Simulation summary

stannite-type CdCu₂GeTe₄, Rh at the Cd position, 1 out of 4 by r2SCAN → calculated gap between the highest occupied and lowest unoccupied levels 0.000 eV
triclinic WLuO₄Cl in P1̄, F at the Cl position, 1 out of 4 by PBEsol → energy of substitution -2.03 eV
tetragonal Ir₄Mg in I4/m, (110)-oriented surface, 4.3 Å thick by HSEsol → DOS within ~0.2 eV of EF 0.552 states/eV per atom
monoclinic LaEuI₄ in C2/c, Hf at the Eu position, 1 out of 4 by PBEsol → spin polarization around the Fermi energy 33.35 %, net spin magnetisation per cell 22.95 Bohr magnetons, largest atomic spin magnetic moment 6.934 Bohr magnetons
trigonal IrGe₄ in P3₁21, Ag at the Ge position (site 1 of 3), 1 out of 24 by PBEsol → DOS within ~0.4 eV of EF 0.285 states/eV per atom
tetragonal Pd₉Zr₂Ca in P4/mmm, neutral Zr vacancy defect, 24-atom cell, chemical potentials of the pure elements by HSE06 (remark: doubtful: it includes the strain energy of another functional's geometry) → E_form 5.50 eV
CsNaC2 in Pbcm, N substituting for C (5-fold site), 1 in 16 by DD-RSH-CAM → calculated largest gap near EF 4.454 eV, calculated gap between the highest occupied and lowest unoccupied levels 1.377 eV, net spin magnetisation per cell 1 Bohr magnetons, largest atomic spin magnetic moment 0.092 Bohr magnetons
HfAg₂Cl₆, Pb at the Ag position in a sheet, 1 out of 8 by PBEsol → WF 3.96 eV
orthorhombic ReVMo₂Te₈ in Imm2 by r2SCAN+rVV10 → ΔEf -0.26 eV/atom
Sr3ZnPtO6 in R-3c, Cu substituting for Zn, 1 in 4 by HSE06 (remark: doubtful) → calculated largest gap near EF 3.184 eV
tetragonal SnMgP in P4/nmm by LDA (remark: doubtful: it includes the strain energy of another functional's geometry) → ΔEf -0.30 eV/atom
monoclinic Sr₆SeTe₅ in C2/m, Bi at the Te position (site 1 of 3), 1 out of 15 by r2SCAN+D3(BJ) → net spin magnetisation per cell 1 Bohr magnetons, largest atomic spin magnetic moment 0.514 Bohr magnetons